formula; space group; system; theory; near-Fermi-level density of states (DOS, window half-width ≈ 0.4 eV) [states/eV per atom]
ordered Ge0.0625Si0.9375; R3; substitutional P on the Si site (PSi) (site 5 of 7), 1 in 30; GGA-PBEsol; 0.211
Au2V4CN; P-3m1; substitutional B on the C site (B_C), 1 in 4; HSE; 0.468